{"compound": "Cu2GaAlSe4", "space_group": "I-42m", "system": "(103) surface, ending in half a plane of Cu over Se and Ga, from the bulk band edges", "method": "hybrid DFT (HSE06)", "electron affinity [eV]": 4.13}
{"compound": "(001) CsCrP2O7 surface", "space_group": "P21/c", "system": "top layer O, then O and Cs, from the bulk band edges", "method": "hybrid DFT (HSE06)", "electron affinity [eV]": 2.94}